Simulation summary

## Pd2P [P31m]
PBEsol results
a-axis length: 6.400 Å
unit cell dimension c: 3.549 Å

## Zr2TiVC4(11-20) surface [R3m], 6.3 Å film
PBEsol results
mean density of states in a window of roughly ±0.2 eV centred on EF: 0.452 states/eV per atom

## ordered Mg0.5Zn0.5Ga2O4 [C2/m], neutral oxygen interstitial (O_i), 28-atom cell, from the pure elements
HSE06 results
remark: doubtful: it includes the strain energy of another functional's geometry
energy of formation: 2.7 eV

## Sb5Se8 [F-43m]
MACE-MPA-0 (machine-learned potential) results
second-order elastic constant C11: 21.55 GPa
second-order elastic constant C12: 25.38 GPa
second-order elastic constant C44: 4.15 GPa

## antifluorite dimagnesium germanide(110) surface, 11.2 Å film
MGGAC results
calculated minimum direct band gap: 1.108 eV
lab value: bulk Mg2Ge (Fm-3m): smallest direct gap 1.64 eV

## C11b Ti2Pd, yttrium at the palladium position (YPd), 1 in 9
SOGGA11 results
mean density of states in a window of roughly ±0.4 eV centred on EF: 0.979 states/eV per atom

## Zn2SiO4 [I-42d], Se substituting for Zn, 1 in 12
r2SCAN+rVV10 results
energy of substitution: 5.4 eV

## rock-salt scandium monosulphide [Fm-3m], tellurium at the sulfur position (TeS), 1 in 16
vdW-DF2 results
mean density of states in a window of roughly ±0.4 eV centred on EF: 0.673 states/eV per atom

## Sr2PtPd3Si4 [C222], neutral palladium-site vacancy (VPd) (4-fold site), 30-atom cell
HSE06 results
mean density of states in a window of roughly ±0.4 eV centred on EF: 0.376 states/eV per atom

## Sc3NiAl3Si2 [P-62m]
LDA results
remark: doubtful: it includes the strain energy of another functional's geometry
enthalpy of formation: -0.8 eV per atom

## ordered Cd0.875Zn0.125S [Imm2], neutral cadmium-site vacancy (VCd) (site 4 of 4), 32-atom cell, from the pure elements
r2SCAN+SOC results
remark: doubtful: it includes the strain energy of another functional's geometry
energy of formation: 3.3 eV

## VIr7 [Fm-3m], neutral vanadium-site vacancy (v_V), 32-atom cell
r²SCAN results
mean outward NN displacement Δr around the defect: 0.021 Å
largest displacement magnitude among host-lattice atoms: 0.021 Å

## Pt2NiCu9 [P-3m1]
PBEsol results
wavenumber of the lowest-lying optical phonon at the Brillouin zone centre (negative if imaginary): 74.70 cm-1

## Al6NAsSb4 [C2], neutral Sb vacancy (site 1 of 4), 36-atom cell, from the pure elements
PBEsol+D3(BJ) results
remark: doubtful: it includes the strain energy of another functional's geometry
energy of formation: 2.1 eV

## Sc2ZrO(10-10) surface [P63/mmc], 10.9 Å film
PBEsol results
surface energy σ: 1.7 J m-2

## Cu2Sn3, thin (0001)-oriented layer, about 13 Å thick, with Al for the outermost Sn
PBEsol+SOC results
remark: doubtful
mean density of states in a window of roughly ±0.2 eV centred on EF: 0.517 states/eV per atom

## Ge3Sb2SeTe5 [Cm], neutral Ge vacancy (site 1 of 3), 33-atom cell
r²SCAN results
mean density of states in a window of roughly ±0.4 eV centred on EF: 0.270 states/eV per atom

## Hf5In2 [C2/m], (100) surface, 12.6 Å film
r²SCAN results
surface energy σ: 1.9 J m-2

## Sr2Pd [I4/mcm], (100) surface, 14.9 Å film
HISS results
WF: 2.4 eV

## Ge2Si5(100) surface [C2/m], 15.7 Å film, hydrogen-capped
HISS results
calculated minimum direct band gap: 1.773 eV

## Rb2NaMnF6(100) surface [I4/mmm], 8.8 Å film
HISS results
largest single-site spin moment (m_max): 3.482 Bohr magnetons

## Ba3SrPo4 [Pm-3m]
PBEsol+D3 results
B0: 34 GPa

## ScPdGa [Pnma], (001) surface, 7.5 Å film
r²SCAN results
WF: 4.4 eV

## Sr3Cu2Sn7 [P2/m], neutral Sn vacancy (site 3 of 4), 24-atom cell
optB88-vdW results
mean density of states in a window of roughly ±0.4 eV centred on EF: 0.403 states/eV per atom

## ordered Li0.5Na0.5PbBr3 [R3]
HSE06 results
ρ: 4.772 g/cc
mean nearest-neighbor separation: 2.855 Å
a-axis length: 7.463 Å
unit cell dimension c: 19.99 Å
mean separation ⟨d⟩ between bromine and its 4 closest neighbors: 2.973 Å

## RbSbTe2 [R-3m]
HSE06 results
calculated widest gap in the density of states around EF: 1.141 eV
calculated E_LUMO − E_HOMO: 1.141 eV

## Pd3AuBi2Sb6 [R-3], tin at the bismuth position (SnBi), 1 in 8
r2SCAN+SOC results
mean density of states in a window of roughly ±0.4 eV centred on EF: 0.382 states/eV per atom

## ScInMnSe3 [Cmcm]
PBEsol results
remark: not the ground state
mean density of states in a window of roughly ±0.4 eV centred on EF: 0.318 states/eV per atom
spin polarisation near the Fermi level: -31.65 %
largest single-site spin moment (m_max): 3.814 Bohr magnetons

## Zr2TiVS8 [P-3m1]
PBEsol+DMFT results
largest long-lived d-shell local moment in the paramagnetic state: 0.963 Bohr magnetons
maximum equal-time d-shell moment: 1.909 Bohr magnetons

## CoCuF6 [R-3]
r²SCAN results
remark: doubtful
largest single-site spin moment (m_max): 3.014 Bohr magnetons

## SbSeO [C2], isolated sheet, 2 layers
rVV10 results
electron affinity: 3.9 eV

## HfSnO4 [Cmmm], neutral hydrogen interstitial (H_i), 48-atom cell
LDA results
calculated widest gap in the density of states around EF: 2.319 eV
calculated E_LUMO − E_HOMO: 0.000 eV